Relaxed structures from a DFT study of a Ga vacancy near the interface of Al2O3 on As-terminated In0.5Ga0.5As(001)

They can include metastable forms and reference structures, such as a clean host or a free molecule. Learned potentials proposed many of the starting structures, and made any amorphous part.

A periodic cell (Al116As112Ga47H8In48O162, charge -3), relaxed in HSE06:
493
Lattice="11.849 11.7451 0 -11.849 11.7451 0 -0.5169 -0.4714 31.2563" pbc="T T T"
As 4.157 4.764 0.211
As -10.932 12.465 0.227
As 0.926 12.506 0.241
As -3.943 13.799 0.155
As 7.934 13.806 0.225
As 4.165 16.5 0.203
As -3.736 7.772 0.262
As -3.715 19.518 0.278
As -1.198 4.886 0.425
H 5.249 5.814 0.352
As -1.179 16.638 0.404
H 5.268 17.535 0.369
As 0.666 6.553 0.488
As 0.694 18.291 0.472
As -8.385 9.386 0.612
As -2.248 9.727 0.621
As 9.618 9.728 0.638
As 3.443 9.376 0.664
In -0.029 2.782 1.543
In -6.059 8.764 1.539
In 5.794 8.757 1.548
Ga -9.172 11.514 1.603
Ga 2.662 11.52 1.624
In -0.039 14.548 1.561
In -6.093 14.737 1.635
Ga -3.33 11.788 1.723
In 5.739 14.733 1.667
Ga 8.537 11.779 1.759
Ga 2.633 5.776 1.897
Ga -2.84 5.98 1.888
In -0.146 8.663 1.876
Ga 2.644 17.513 1.896
Ga -2.82 17.726 1.884
In -0.117 20.404 1.861
As -7.706 13.119 2.997
As 4.135 13.112 3.023
As -4.459 4.447 3.125
As -1.766 13.183 3.097
As 10.103 13.177 3.11
As -4.45 16.196 3.109
As 4.201 7.244 3.191
As -4.599 10.22 3.197
As 7.255 10.21 3.21
As 4.201 18.992 3.183
As 1.43 4.157 3.281
As 1.396 10.182 3.316
As 1.433 15.911 3.292
As 1.418 21.922 3.304
As -1.698 7.351 3.519
As -1.673 19.097 3.511
In -6.175 11.728 4.639
Ga -3.141 14.627 4.598
Ga 8.717 14.622 4.601
In 5.742 5.772 4.695
Ga 2.822 8.696 4.699
In -0.252 11.686 4.672
In 5.682 11.721 4.651
In 11.618 11.672 4.671
Ga -8.974 14.527 4.682
Ga 2.868 14.531 4.697
In 5.729 17.522 4.699
Ga 2.825 20.437 4.699
In -0.109 5.697 4.764
Ga -3.19 8.817 4.782
Ga 8.677 8.806 4.782
In -0.104 17.448 4.779
As -10.401 13.091 6.132
As 1.431 13.103 6.141
As -4.516 13.162 6.093
As 7.347 13.153 6.1
As -1.793 4.29 6.169
As 4.198 4.267 6.171
As 1.468 7.23 6.178
As -4.551 7.281 6.175
As 7.311 7.279 6.174
As -7.698 10.222 6.152
As 4.155 10.219 6.159
As 10.07 10.245 6.216
As -1.794 10.254 6.215
As -1.799 16.042 6.172
As 4.194 16.015 6.187
As 1.47 18.981 6.19
In -0.134 2.84 7.614
Ga -3.147 5.814 7.627
Ga 2.821 5.762 7.633
In -0.159 8.724 7.62
Ga -3.161 11.728 7.638
Ga 8.71 11.718 7.645
In -0.155 14.594 7.629
Ga 2.812 17.51 7.647
Ga -3.15 17.559 7.644
In -0.152 20.472 7.643
In -6.11 8.771 7.661
In 5.753 8.765 7.665
Ga -9.053 11.658 7.663
Ga 2.792 11.665 7.652
In -6.062 14.583 7.671
In 5.804 14.586 7.667
As -4.477 4.344 9.127
As 1.438 4.323 9.093
As 4.17 7.244 9.088
As -1.776 7.276 9.094
As -10.414 10.194 9.13
As -4.501 10.248 9.108
As 1.427 10.2 9.102
As 7.369 10.238 9.119
As -7.676 13.129 9.133
As 4.188 13.129 9.128
As 10.115 13.142 9.099
As -1.779 13.166 9.103
As -4.509 16.104 9.129
As 1.414 16.085 9.117
As -1.771 19.023 9.116
As 4.16 18.995 9.095
In -0.132 -0.044 10.611
Ga -3.057 2.891 10.578
Ga 2.818 2.89 10.605
In -6.107 5.806 10.593
In -0.193 5.777 10.56
In 5.709 5.789 10.634
Ga -9.046 8.698 10.592
Ga 2.801 8.704 10.552
Ga -3.127 8.779 10.582
Ga 8.737 8.776 10.619
In -6.062 11.692 10.641
In -0.176 11.684 10.558
In 5.808 11.692 10.639
Ga -3.132 14.638 10.594
Ga 2.817 14.633 10.573
In -0.221 17.525 10.617
As -4.507 7.284 12.024
As 1.381 7.274 11.988
As 7.327 7.293 12.038
As -7.627 10.129 12.024
As 4.225 10.128 12.001
As 1.407 13.199 11.996
As -1.685 4.27 12.099
As 4.135 4.338 12.132
As -1.752 10.249 12.057
As 10.143 10.238 12.095
As -10.401 13.192 12.056
As -4.513 13.249 12.09
As 7.442 13.205 12.067
As -1.8 16.057 12.121
As 4.176 16.074 12.097
As 1.389 18.995 12.056
Ga 2.82 11.658 13.307
Ga -3.132 5.78 13.427
Ga -8.879 11.747 13.409
Ga 2.627 5.802 13.544
In -0.165 8.735 13.515
Ga -3.085 11.804 13.503
Ga -3.275 17.515 13.543
Ga 2.726 17.52 13.539
In -6.045 8.723 13.608
In 5.801 8.724 13.625
Ga 8.869 11.812 13.574
In -0.147 14.615 13.599
In 5.862 14.657 13.581
In -0.139 20.486 13.602
In 0.023 2.961 13.709
In -6.151 14.588 13.709
As 1.455 10.329 14.823
As 4.185 13.058 14.779
As -1.846 7.231 14.891
As 4.06 7.239 14.936
As -10.292 10.32 14.858
As -4.404 10.325 14.923
As 7.472 10.336 14.925
As -1.859 18.96 14.931
As 4.082 18.969 14.993
As -4.448 4.466 15.083
As -7.88 13.203 15.066
As -1.703 13.182 15.131
As 1.422 16.067 15.134
As -1.543 1.437 15.2
As -4.706 16.29 15.193
As 1.607 4.341 15.262
Ga 2.88 8.938 16.301
In -6.184 11.7 16.316
In -0.22 5.837 16.386
Ga -3.02 8.846 16.35
Ga 8.809 8.845 16.398
Ga -8.936 8.94 16.402
In 5.664 11.609 16.366
Ga 2.834 14.357 16.388
Ga -3.17 14.8 16.416
Ga -2.993 3.019 16.512
In -0.27 17.601 16.507
In -6.24 5.801 16.584
In -0.063 11.606 16.591
In -11.683 11.633 16.682
In 5.063 5.689 16.861
As 0.789 8.042 17.472
As 6.555 7.966 17.485
As 0.8 19.792 17.545
As -5.199 8.049 17.553
H 8.465 12.119 17.69
H -3.271 12.219 17.72
As 2.171 12.397 17.743
As -4.438 13.183 17.707
As 7.375 13.177 17.69
As 4.645 15.305 17.716
As -1.129 9.542 17.912
As 4.767 9.669 17.897
As -1.1 21.329 17.947
As -7.064 9.773 17.961
As -1.694 4.531 18.246
As -1.777 16.259 18.228
As -9.486 11.879 18.304
As -7.881 13.739 18.391
Al 3.291 4.27 18.806
H 1.116 7.749 18.921
H 1.105 19.466 18.992
Al 3.051 15.594 19.408
O 1.606 4.546 19.613
O -2.196 11.43 19.68
O 1.455 16.308 19.723
Al 0.014 3.667 19.842
O -4.879 5.76 19.785
O 9.551 11.48 19.756
Al -0.124 15.409 19.839
O -4.876 17.606 19.769
O 0.008 1.863 19.865
Al -4.876 7.721 19.923
Al 6.936 7.798 19.875
O 0.009 13.621 19.913
Al -3.12 17.462 19.926
Al -3.122 5.608 19.979
Al 1.588 12.718 20.061
Al -4.438 13.49 20.137
Al 7.439 13.458 20.108
O 6.931 9.547 20.217
O 3.961 5.138 20.296
O -4.848 9.466 20.284
O 4.425 12.028 20.34
Al -1.476 1.063 20.408
O -2.762 2.336 20.449
O -3.021 7.382 20.387
Al -3.492 10.597 20.421
Al -10.365 12.64 20.389
Al -1.453 12.741 20.449
O -3.062 19.228 20.411
Al 8.267 10.641 20.494
Al 5.539 10.721 20.509
O -2.726 14.013 20.486
O 3.865 16.783 20.548
Al -6.238 10.664 20.61
O -4.73 11.829 20.679
O 2.766 14.18 20.688
O -5.785 14.486 20.73
O 6.08 14.487 20.702
Al 5.559 5.678 20.792
O 7.043 11.88 20.835
Al 4.505 13.624 20.803
Al 5.55 17.31 20.811
Al 2.265 5.674 20.948
Al -7.518 13.626 20.87
O -6.353 7.312 21.044
Al 2.168 17.471 21.016
O 5.493 7.436 21.074
O 1.115 11.517 21.222
O 2.674 7.397 21.34
O -9.356 13.765 21.335
O -11.161 11.522 21.442
O -7.161 11.998 21.416
O 2.631 19.147 21.382
O -2.97 16.65 21.522
O -0.608 3.656 21.599
O -3.042 4.877 21.629
O 0.483 6.137 21.611
Al -2.004 8.186 21.644
O -0.63 15.453 21.59
O 0.417 17.977 21.563
O -0.28 8.726 21.778
O -2.646 9.851 21.804
Al -2.154 19.982 21.771
O -7.112 9.741 21.923
O 9.078 9.92 21.917
O -0.426 20.422 21.904
Al -2.503 3.219 22.012
Al -7.664 8.102 21.97
Al 4.149 8.22 21.981
O 4.711 9.951 21.975
Al -2.474 14.987 21.982
O -1.508 0.914 22.248
O -1.341 12.463 22.236
Al 1.108 7.673 22.306
Al 0.637 10.265 22.291
O -5.531 16.841 22.338
O 2.261 4.745 22.448
O -5.558 5.014 22.389
Al 1.055 19.446 22.364
Al 0.45 21.93 22.441
O 4.45 14.307 22.525
Al -5.672 15.031 22.462
Al 6.215 14.971 22.47
O 2.058 16.436 22.493
O -4.027 14.314 22.624
O -7.397 14.533 22.582
Al 0.256 16.597 22.619
Al 0.416 4.713 22.714
O 7.805 14.16 22.653
Al 2.749 14.863 22.698
Al 2.698 3.094 22.765
Al -3.874 17.455 22.814
Al -3.903 5.832 22.911
O 1.943 9.298 22.94
O -2.607 7.141 22.974
O -10.046 9.279 23.012
Al 9.701 11.144 23.011
O -2.842 18.897 23.03
Al -0.428 1.974 23.23
Al -2.126 10.848 23.158
Al -7.065 11.202 23.159
Al -0.417 13.573 23.271
O 1.26 14.145 23.273
O 1.006 2.972 23.454
Al 4.764 10.887 23.544
O -1.792 2.986 23.726
O -7.784 7.593 23.695
O 4.063 7.669 23.713
O -1.729 14.698 23.672
O -0.453 10.642 23.751
O 5.874 12.394 23.771
O -5.912 12.616 23.779
O -0.678 22.352 23.794
O -3.374 11.797 23.943
Al -4.327 13.294 24.02
O 1.21 7.278 24.057
O 8.418 11.622 24.062
O 3.513 12.2 24.096
O -8.302 12.29 24.068
Al 7.449 13.124 24.051
O 1.243 18.913 24.065
O -4.797 7.016 24.193
O -5.82 10.143 24.179
O -0.408 5.164 24.333
O 6.14 14.807 24.327
O -3.47 16.544 24.306
O -0.356 16.825 24.286
O -3.543 4.834 24.403
O -2.888 9.448 24.425
O 6.068 9.882 24.353
Al 4.628 13.606 24.428
Al -7.196 13.734 24.432
O -5.669 14.985 24.367
Al -9.295 8.498 24.509
Al 2.529 8.533 24.509
Al -3.108 7.728 24.583
O 3.234 14.972 24.604
O -4.912 18.447 24.585
O 0.187 1.191 24.689
O 3.136 3.197 24.675
Al -6.486 7.107 24.752
O -8.195 9.909 24.773
O 3.71 9.923 24.833
Al -4.235 10.481 24.8
Al -3.195 19.169 24.787
Al -1.885 4.293 24.909
Al 5.217 7.093 24.89
O 8.871 9.099 24.887
O 0.011 13.076 24.929
Al -1.87 16.026 24.891
Al 7.663 10.258 24.962
Al -5.169 4.567 25.089
Al -5.185 16.573 25.066
Al 1.486 2.351 25.245
Al 1.533 14.084 25.173
O 4.927 5.402 25.325
Al 0.712 6.162 25.316
Al -12.014 11.374 25.294
Al -0.147 11.405 25.318
O 5.115 17.15 25.251
Al 0.836 17.729 25.315
Al -8.858 11.403 25.563
Al 2.982 11.403 25.651
Al 3.471 4.535 25.831
Al -6.63 9.854 25.764
O -3.925 13.428 25.796
O 7.886 13.353 25.821
Al 3.604 16.286 25.79
O -2.324 7.016 25.927
O -10.549 10.668 25.879
O 1.319 10.69 25.91
O 2.491 17.574 25.942
O 2.315 5.797 25.979
Al 5.248 9.806 25.982
O -2.221 18.38 25.977
O -6.557 8.091 26.229
O 0.993 15.375 26.22
O 0.828 3.49 26.343
O 2.169 8.366 26.28
O -9.425 12.959 26.289
O 2.44 12.999 26.27
O 4.923 13.645 26.254
O -6.935 13.775 26.262
O 2.183 20.105 26.272
O 5.207 8.063 26.37
O -4.789 10.199 26.439
O -1.504 11.797 26.436
O 10.402 11.869 26.449
O -1.961 15.178 26.439
O -2.04 3.446 26.466
Al -2.363 1.665 26.635
O 6.972 10.262 26.595
Al -2.318 13.406 26.581
Al -5.297 14.193 26.637
Al 6.532 14.033 26.743
O 6.798 15.794 26.747
O -5.002 15.95 26.71
O -7.459 11.076 26.777
O 0.208 6.723 26.931
O 4.331 11.047 26.889
O 0.314 18.362 26.912
O -0.74 9.25 27.242
Al -1.257 19.195 27.193
O -0.738 20.922 27.193
Al -1.36 7.574 27.253
Al 1.101 9.506 27.307
Al 1.114 21.237 27.282
O 3.522 15.543 27.439
Al 2.152 18.687 27.437
O 3.381 3.795 27.487
Al 2.078 6.931 27.474
Al -8.382 13.717 27.509
Al 3.483 13.725 27.52
Al -1.23 10.835 27.937
Al 10.611 10.773 27.899
Al 1.066 3.58 28.04
Al -6.665 7.617 27.963
Al 1.092 15.359 27.96
Al 5.142 7.589 28.096
Al -4.18 10.002 28.09
Al 7.643 9.981 28.205
O 3.834 18.241 28.212
Al -2.195 3.695 28.314
Al -5.121 4.835 28.323
O 3.771 6.488 28.255
O 8.363 8.428 28.331
O -3.449 8.451 28.295
O -4.964 13.797 28.315
Al -2.176 15.45 28.271
Al -5.116 16.593 28.337
O -2.509 1.918 28.397
O -5.284 6.576 28.381
O -11.416 11.028 28.368
O 0.448 11.102 28.374
O -2.482 13.666 28.352
O 6.868 13.712 28.405
O 6.537 6.574 28.489
Al -7.115 11.165 28.528
O 1.75 8.431 28.64
O -2.835 11.103 28.606
O 9.018 11.088 28.601
Al 4.722 11.17 28.647
O 1.836 13.838 28.602
O 1.774 20.145 28.62
O 1.82 2.053 28.656
O -0.544 4.072 28.735
O 1.619 5.262 28.722
O -7.159 9.132 28.739
O -0.508 15.829 28.666
O 1.696 16.968 28.703
O -3.426 4.899 28.765
O -1.569 6.747 28.838
O 4.66 9.13 28.833
O -3.405 16.651 28.77
O -1.511 18.488 28.825
O -5.311 11.156 28.872
O -7.407 13.023 28.853
O 4.434 13.044 28.896
Al 3.605 16.605 28.942
Al 3.566 4.852 28.969
O 6.527 11.125 29.027
Al -3.457 6.863 29.074
O -8.888 10.996 29.119
Al -3.9 12.534 29.082
Al -3.418 18.591 29.096
O 2.953 11.022 29.214
Al 7.966 12.5 29.179
O -6.465 15.809 29.164
O 5.416 15.814 29.204
Al -0.139 5.721 29.332
Al -10.325 12.125 29.315
Al 1.53 12.177 29.342
Al -0.082 17.459 29.312
Al -8.798 9.25 29.536
Al 3.008 9.263 29.596
Al -6.189 14.06 29.588
Al 5.654 14.067 29.672
H -2.377 9.475 30.44
H 9.477 9.485 30.455
